Q: What does HSE06+D3 give for C2INO (space group P-1) (at 4 GPa)?
A: The theoretical band gap is 2.31 eV.

As measured, SrHfO3 (monoclinic) has a formation enthalpy of -1827 kJ/mol.
Task: estimate the r2SCAN+D3(BJ) result for SrHfO₃ (space group C2/m, monoclinic).
Answer: E_f -3.56 eV atom⁻¹

Task: estimate the HSE06 result for InAl3PAs3 (space group Pmm2) (-1% uniaxial strain along [010]).
Answer: theoretical band gap 1.88 eV

Task: estimate the PBEsol result for ScAl₃N₄ (space group P3m1, trigonal) (under biaxial strain of +1% in the (0001) plane, other dimensions fixed).
Answer: strain energy 2.905 meV atom⁻¹ and average of the two in-plane principal stresses (tension taken as positive) 4.208 GPa